PBEsol predicts that Fe2AlGe (Fm-3m) has a lattice parameter a of 5.659 Å, a ρ of 7.746 g/cm3 and a mean nearest-neighbor separation of 2.450 Å.
M06-SX predicts that ZnHg2SSe2 (P3m1, #156) has a calculated minimum direct band gap of 0.454 eV.